DFT results

According to r²SCAN+SOC, the (010) surface of Ca3Pd4Sn2 [C2/m] (9.0 Å film) (remark: doubtful: it includes the strain energy of another functional's geometry) has an E_surf of 1.05 J/m2.
According to HSE, a (010)-oriented orthorhombic strontium magnesium hydride SrMgH4 surface [Cmc2_1] (13.3 Å film) has an E_surf of 0.33 J/m2.
According to optPBE-vdW, a (11-20)-oriented rhombohedral zirconium titanium vanadium nitride Zr2TiVN4 surface [R3m] (4.6 Å film) (remark: doubtful: it includes the strain energy of another functional's geometry) has an E_surf of 2.62 J/m2.
At the r²SCAN level, the (110) surface of AgInSn2 [P4/mmm] (9.3 Å film) shows an E_surf of 0.36 J/m2.
At the DFT-LDA level, a (010)-oriented monoclinic RuP4 surface (7.0 Å film) (remark: doubtful: it includes the strain energy of another functional's geometry) shows an E_surf of 2.19 J/m2.
At the PET-OMat-S (machine-learned potential) level, a (100)-oriented tetragonal intermetallic LaNiRhSn2 surface [P4/nmm] (8.8 Å film) shows an E_surf of 0.97 J/m2.
According to GGA-PBEsol, the (010) surface of SrZn2Sn2 [P21/m] (6.8 Å film) has an E_surf of 0.72 J/m2.
According to r²SCAN, a (0001)-oriented rhombohedral tin selenide Sn2Se3 surface [R-3c] (9.7 Å film) has an E_surf of 0.11 J/m2.
At the WC level, a (101)-oriented tetragonal barium aluminum telluride BaAl2Te4 surface [P4/nbm] (13.1 Å film) (remark: doubtful: it includes the strain energy of another functional's geometry) shows an E_surf of 0.53 J/m2.
According to GGA-PBEsol, a (110)-oriented cubic tantalum manganese germanide TaMn2Ge surface [Fm-3m] (4.2 Å film) has an E_surf of 2.25 J/m2.
At the r²SCAN+D3(BJ) level, a (010)-oriented orthorhombic intermetallic Sc6Cu5Zn surface [Cmmm] (20.5 Å film) (remark: doubtful: it includes the strain energy of another functional's geometry) shows an E_surf of 1.70 J/m2.
According to r²SCAN, a (100)-oriented orthorhombic zirconium selenide ZrSe2 surface [Pca2_1] (6.7 Å film) has an E_surf of 0.79 J/m2.
At the HSE level, a (10-11)-oriented trigonal calcium nitride Ca3N2 surface [P-3m1] (17.8 Å film) shows an E_surf of 0.73 J/m2.
According to GGA-PBEsol, the (100) surface of V7Ge [I4/mmm] (6.3 Å film) has an E_surf of 2.60 J/m2.
According to DFT-LDA, a (001)-oriented orthorhombic intermetallic AgCu surface [Cmmm] (4.1 Å film) (remark: doubtful: it includes the strain energy of another functional's geometry) has an E_surf of 1.91 J/m2.
According to PET-OMat-S (machine-learned potential), a (10-10)-oriented trigonal cesium potassium sodium telluride CsKNa2Te2 surface [P-3m1] (4.6 Å film) has an E_surf of 0.39 J/m2.
According to r²SCAN, a (10-11)-oriented rhombohedral intermetallic Nb6Mn7 surface [R-3m] (8.2 Å film) (remark: doubtful) has an E_surf of 1.88 J/m2.
According to GGA-PBEsol, the (001) surface of TaV2Si6 [C222] (19.2 Å film) has an E_surf of 2.43 J/m2.
At the DFT-LDA level, a (101)-oriented tetragonal Cs2TeCl4I2 surface [I4/mmm] (6.3 Å film) (remark: doubtful: it includes the strain energy of another functional's geometry) shows an E_surf of 0.09 J/m2.
At the HSEsol level, a (010)-oriented orthorhombic intermetallic NiCuAl surface [Cmcm] (11.7 Å film) (remark: doubtful: it includes the strain energy of another functional's geometry) shows an E_surf of 2.26 J/m2.
According to r²SCAN, the (10-10) surface of YAgSe2 [P-3m1] (13.9 Å film) has an E_surf of 0.62 J/m2.
At the DFT-LDA level, a (11-20)-oriented rhombohedral LaYSeS surface [R3m] (4.0 Å film) (remark: doubtful: it includes the strain energy of another functional's geometry) shows an E_surf of 1.16 J/m2.
According to GGA-PBEsol, a (110)-oriented tetragonal intermetallic Fe5Co3PdNi surface [P4mm] (5.7 Å film) has an E_surf of 2.49 J/m2.
At the GGA-PBEsol level, a (100)-oriented orthorhombic indium telluride In2Te surface [Cmcm] (8.7 Å film) shows an E_surf of 0.34 J/m2.